According to PBEsol, Mo2Zn [P-3m1] has a ΔE_f of 0.08 eV atom⁻¹. At the OFR2 level, BaAu3Si [Pm-3m] shows a ΔE_f of -0.49 eV atom⁻¹.